First-principles data

P substituting for Al at the coincidence interface of Al3Sc(111) with Si-terminated 3C-SiC(111), one solute atom per 1.16 nm², matched at 4:13 surface cells, rotated by 13.9°, SiC strained by 4.1% and 4.1%
functional: DFT-PBEsol
remark: the same calculation in r2SCAN missed its lab check; an idealized interface, with no sites tried inside the SiC; the conductor would break within itself first
Rice-Wang change in cleavage work per impurity atom (negative when embrittling), impurity left on the Al3Sc side of the cleaved interface: -0.29 eV

In at the Σ27 (115)[1-10] symmetric tilt grain boundary in fcc Cu, one solute atom per 1.00 nm²
functional: DFT-PBEsol
remark: only its sign in r2SCAN was checked against measurements
change in ideal work of separation per segregant atom, Rice-Wang thermodynamic model, segregant at its most favourable site on either fracture surface (negative if embrittling): -0.70 eV

interstitial B at the coincidence interface of Si-terminated CoSi2(111) with bcc Ta(110), one solute atom per 1.22 nm², matched at 5:8 surface cells, rotated by 24.7°, Ta strained by 0.5% and -1.5%
functional: DFT-r2SCAN
remark: this method missed its lab check; an idealized interface, with no sites tried inside the Ta; it's nearly two separate defects in one place; on the faces it's nearly two separate defects; the conductor would break within itself first
Rice-Wang ΔW_sep per solute, solute retained on the cleaved Ta surface (< 0 embrittling): -0.25 eV
Δ(2γ_int), solute on the Ta fracture surface: -0.03 J m⁻²

O at the CSL interface of Mo(110) with two graphene layers, one solute atom per 1.12 nm², matched at 16:22 surface cells, rotated by 6.2°, graphene strained by -0.1% and -2.6%
functional: r²SCAN+rVV10
remark: the same calculation in r2SCAN missed its lab check; an idealized interface, with no sites tried inside the graphene
Rice-Wang strengthening energy η per solute atom (η < 0 for embrittlement, solute on the graphene side after separation): 4.24 eV
change in the work of separation per unit area with the solute on the graphene fracture surface: 0.61 J m⁻²